Task: estimate the DFT-r2SCAN result for 4H-Si.
Answer: heat of formation 0.00 eV/atom

Task: estimate the optB86b-vdW result for HgMoTe2 (P-6m2).
Answer: heat of formation -0.18 eV/atom

Q: What does DFT-r2SCAN give for NaGdOs3Si3 (P4/nmm)?
A: The heat of formation is -0.48 eV/atom.

Q: What does DFT-r2SCAN give for Hf3BN (R-3m)?
A: The heat of formation is -1.13 eV/atom.

Task: estimate the r²SCAN+rVV10 result for CsAlS4 (P4/ncc).
Answer: heat of formation -0.91 eV/atom

Q: What does DFT-r2SCAN give for SrCdB8O14 (Pm)?
A: The heat of formation is -2.60 eV/atom.

Q: What does DFT-r2SCAN give for Sc13S16 (R-3m)?
A: The heat of formation is -2.13 eV/atom.

Task: estimate the DFT-r2SCAN result for K15In7Ir8O30 (P-1).
Answer: heat of formation -1.44 eV/atom